Calculated properties

[GGA-PBE] Ca2MgPbGe2 (space group P-4m2), 67% unlike-species pairs, P-4m2 ordering: configurational energy relative to the ordered P-4m2 structure containing 100% unlike pairs = 17.59 meV per atom